Within GGA-PBEsol, Cu4YCd (space group F-43m) is found to have a heat of formation of -0.26 eV per atom.

C12H12Cl12 (space group P-1) was studied in r2SCAN+rVV10 (remark: doubtful), where its CBM effective mass equals 2.67 m0.

Zr6GeP2 (space group P-62m) was studied in HSE, where its mean atomic volume equals 19.0 Å^3/atom.

BiY3O7 (space group Cmcm) was studied in SevenNet-0 (machine-learned potential), where its B0 equals 142 GPa.

Ag4Mg2CaSr (space group Pmm2) was studied in GGA-PBEsol, where its mean atomic volume equals 23.5 Å^3/atom.

La2Ru2CPb2 (space group C2/m) (at 2 GPa) was studied in AM05, where its electronic density of states near the Fermi level (within about 0.2 eV) equals 0.586 states/eV per atom.

Within PET-OMAD-S (machine-learned potential), Zn5Au2Y (space group Immm) is found to have a frequency of the lowest Γ-point optical mode (negative values denote imaginary frequencies) of 50.54 cm-1.

Within r²SCAN, ZrTi4C2Se (space group P-6m2) is found to have a mean atomic volume of 14.6 Å^3/atom.

Within optB88-vdW, TlCsF2 (space group Amm2) (remark: doubtful: it relaxed to a cell whose proportions differ from the given one's by over 8%; without LO-TO splitting) is found to have a top zone-centre optical mode of 220 cm-1.

Within GGA-PBEsol, B2 USb is found to have a heat of formation of -0.06 eV per atom. Experiment gives USb (Fm-3m) a formation enthalpy of -138.5 kJ/mol (298.15 K, direct reaction calorimetry).

Within LAK, Cu2AlRh (space group Pmm2) is found to have an electronic density of states near the Fermi level (within about 0.2 eV) of 0.380 states/eV per atom.

HfV2SnS8 (space group P2/m) (on the lattice of TiV2SnS8) was studied in BEEF-vdW (remark: doubtful: it relaxed to a cell whose proportions differ from the given one's by over 8%), where its electronic density of states near the Fermi level (within about 0.4 eV) equals 0.493 states/eV per atom, its spin polarization near the Fermi level equals 74.97 % and its max. atomic spin moment ms equals 1.111 μ_B.

PtGe2SSe2 (space group P3m1) was studied in PET-MAD-S 1.6 (machine-learned potential) (remark: without LO-TO splitting), where its top zone-centre optical mode equals 251 cm-1.

Within HSE, NbRb3O8 (space group I-42m) (remark: doubtful) is found to have a harmonic average of the effective mass of holes over crystal directions of 4.619 m0.

Ni4AgPdSn8 (space group C2/m) (-1% biaxial strain in the (001) plane) was studied in LDA, where its electronic density of states near the Fermi level (within about 0.4 eV) equals 0.373 states/eV per atom.

Within SOGGA, Pu2Co (space group P-62m) (+3.6% biaxial strain in the (0001) plane) is found to have a net magnetization of 3.41 Bohr magnetons per atom.

Within r2SCAN+rVV10, Bi2Sc2TeSe (space group P4mm) (+1% biaxial strain in the (100) plane) is found to have an electronic density of states near the Fermi level (within about 0.2 eV) of 0.127 states/eV per atom, a total energy per atom referenced to zero strain of 1.437 meV per atom and a half-trace of the in-plane stress tensor (compression negative) of 0.958 GPa.

VZr2HfN4 (space group Cm) (-0.75% uniaxial strain along [100]) was studied in HSE, where its calculated VBM–CBM gap equals 0.00 eV.

Ag2SrSi2 (space group I4/mmm) (-1% biaxial strain in the (001) plane) was studied in r2SCAN+D3(BJ), where its calculated VBM–CBM gap equals 0.00 eV.

AlNiIrCu (space group Pmmm) was studied in HSE, where its transverse elastic wave velocity in the polycrystal equals 2.806 km/s and its ΘD (elastic) equals 404.2 K.

anti-K2NiF4-type Ca4As2O was studied in B3LYP, where its calculated VBM–CBM gap equals 2.42 eV.

Within GGA-PBEsol, AgDySe2 (space group R-3m) (remark: doubtful) is found to have an electronic density of states near the Fermi level (within about 0.2 eV) of 1.578 states/eV per atom.

Re5Si (space group Cmmm) was studied in HSE, where its calculated VBM–CBM gap equals 0.00 eV.

Within MS0, ZrSnSe4 (space group Imm2) is found to have a calculated VBM–CBM gap of 0.51 eV.